| Compound | Space group | System | Theory | Remark | Result |
|---|---|---|---|---|---|
| C10H8 | P21/c | - | r2SCAN+D3(BJ) | - | frequency of the lowest Γ-point optical mode (negative values denote imaginary frequencies) 61.84 cm^-1 |
| monoclinic C6H3Cl3 | C2/c | at 3 gigapascals | r2SCAN+rVV10 | - | average electron effective mass 2.26 m_0 |
| Bi2Sb4SeTe8 | P3m1 | +2.25% shear strain between [1-100] and [11-20] | PET-OMat-S+D3(BJ) (machine-learned potential) | - | energy difference ΔE with respect to the unstrained lattice 1.001 meV atom⁻¹; shear stress 0.463 GPa |
| rhombohedral ScBN2 | R3m | - | DSH | - | calculated band-gap energy 3.94 eV |
| cubic Ga4Sb3N | Pm-3m | - | PBEsol | - | frequency of the lowest Γ-point optical mode (negative values denote imaginary frequencies) -276.6 cm^-1 |
| Ti2PtNiSi2 | R3m | - | LAK | - | hole effective mass m_h* harmonically averaged over directions 1.056 m_0 |
| TaHgCu | P4/nmm | - | TM | - | electronic density of states near the Fermi level (within about 0.2 eV) 0.587 states/eV per atom |
| HgMnTe2 | P3m1 | - | HSE06 | not the ground state; doubtful | calculated band-gap energy 0.72 eV |
| LaVO4 | I41/a | - | GW (G₀W₀@r2SCAN) | - | calculated min. direct gap 5.154 eV |
| tetragonal Sr3Al2O6 | I4/mmm | biaxially strained by -2.4% in the (100) plane | PBEsol | - | hole effective mass m_h* harmonically averaged over directions 1.061 m_0; energy difference ΔE with respect to the unstrained lattice 9.356 meV atom⁻¹; ⟨σ_∥⟩ (tension positive) -5.037 GPa |
| monoclinic As4Se2S3 | C2/c | -3.6% axial strain in the [100] direction | LDA | doubtful | imaginary refractive index (589 nm) 1.446 |
| monoclinic Y2Mn2Ga2B | C2/m | biaxially strained by +0.5% in the (100) plane | HSE06 | - | electronic density of states near the Fermi level (within about 0.2 eV) 0.365 states/eV per atom; energy difference ΔE with respect to the unstrained lattice 0.546 meV atom⁻¹; ⟨σ_∥⟩ (tension positive) 0.998 GPa |
| rhombohedral CsVCl6 | R-3m | - | PBEsol | doubtful | hole effective mass m_h* harmonically averaged over directions 2.027 m_0 |
| monoclinic C12H24MnN6O2S4 | P21/c | - | rVV10 | without LO-TO splitting | highest optical phonon frequency at Γ 3347 cm^-1 |
| tetragonal Y4Sc3 | I4/mmm | - | optB88-vdW | - | electronic density of states near the Fermi level (within about 0.2 eV) 1.653 states/eV per atom |
| Ca2Al2Te5 | P-3m1 | - | LDA | - | average electron effective mass 0.15 m_0 |